DFT results

Q: What does r2SCAN meta-GGA give for InScSe₂ in R3̄m, No. 166?
A: The volume is 25.6 Å³ per atom.

Task: estimate the vdW-DF-cx result for Al₅N₃P₂ in I4/mmm, No. 139.
Answer: calculated band gap 0.00 eV